First-principles data

Compound & Space group & System & Functional & Remark & Formation energy [eV] \\
\hline
tetragonal NiAu$_{2}$Zn & P4/mmm & neutral Ni-on-Au antisite (Ni$_{Au}$), 32-site supercell, all Δμ = 0 relative to the elemental phases & N12 & doubtful: it includes the strain energy of another functional's geometry & 0.20 \\
CdZn3S2Te2 & Pm & neutral Cd interstitial, 32-atom cell, from the pure elements & DFT-LDA & doubtful: it includes the strain energy of another functional's geometry & 1.91 \\